Simulation summary

1. Cs2TcF6 in P-3m1, K substituting for Cs, 16.7% K: r2SCAN meta-GGA electronic density of states near the Fermi level (within about 0.4 eV) 0.933 states/eV per atom
2. Cu3AsSe4 in I-42m: optB88-vdW electronic density of states near the Fermi level (within about 0.4 eV) 0.395 states/eV per atom
3. B₂Mn₆Si in Immm, #71: HSEsol electronic density of states near the Fermi level (within about 0.4 eV) 0.580 states/eV per atom
4. Bi₄SbY₅ in Immm, #71: SCAN electronic density of states near the Fermi level (within about 0.4 eV) 0.150 states/eV per atom
5. ordered PtSe₁.₂Te₀.₈ in P-1, #2, phosphorus on the selenium site (P_Se) (site 2 of 3), 1/12 substitution: rVV10 electronic density of states near the Fermi level (within about 0.4 eV) 0.339 states/eV per atom
6. Ag₅Pd₂ in C2/m, #12: r2SCAN meta-GGA electronic density of states near the Fermi level (within about 0.4 eV) 0.261 states/eV per atom
7. Ta3Nb4C7 in R-3m, P substituting for C (site 2 of 4), 14.3% P: r2SCAN+SOC electronic density of states near the Fermi level (within about 0.4 eV) 0.353 states/eV per atom
8. Al₃RuSn₂Y₃ in P31m, #157, neutral yttrium-site vacancy (V_Y), 27-atom supercell: HSE06 hybrid DFT electronic density of states near the Fermi level (within about 0.4 eV) 0.335 states/eV per atom
9. Al₄PtRu₃ in Pmmm, #47, germanium on the aluminum site (Ge_Al) (next to 6 Al, 2 Pt and 6 Ru), 1/16 substitution: optB88-vdW electronic density of states near the Fermi level (within about 0.4 eV) 0.456 states/eV per atom
10. Al₃Co₂Ni₂Pt in Cmmm, #65, neutral cobalt on the aluminum site (Co_Al) (8-fold site), 32-atom supercell: r2SCAN meta-GGA electronic density of states near the Fermi level (within about 0.4 eV) 0.613 states/eV per atom, spin polarisation in the vicinity of the Fermi level -36.94 %, cell spin magnetic moment 14.06 Bohr magnetons, highest spin moment of any atom 2.040 Bohr magnetons
11. PdSe₂ in Pa-3, #205, carbon on the selenium site (C_Se), 1/16 substitution: BEEF-vdW electronic density of states near the Fermi level (within about 0.4 eV) 0.571 states/eV per atom
12. CaAg2Si2 in I4/mmm, neutral Ca vacancy, 25-atom cell: r2SCAN meta-GGA electronic density of states near the Fermi level (within about 0.4 eV) 0.345 states/eV per atom
13. AlCoFe₇Nb₃ in P3m1, #156: r2SCAN+rVV10 (remark: not the ground state) electronic density of states near the Fermi level (within about 0.4 eV) 0.785 states/eV per atom, spin polarisation in the vicinity of the Fermi level 19.02 %, highest spin moment of any atom 2.563 Bohr magnetons
14. γ-N₃Nb₄, magnesium on the niobium site (Mg_Nb) (5-fold site), 25% Mg substitution: r2SCAN-L electronic density of states near the Fermi level (within about 0.4 eV) 0.308 states/eV per atom
15. HfTiTaPd in P4mm, Zr substituting for Ti, 1 in 8: HSEsol electronic density of states near the Fermi level (within about 0.4 eV) 0.698 states/eV per atom
16. bcc Cr, gallium on a lattice site (Ga_Cr), 1/32 substitution: GGA-PBEsol electronic density of states near the Fermi level (within about 0.4 eV) 0.728 states/eV per atom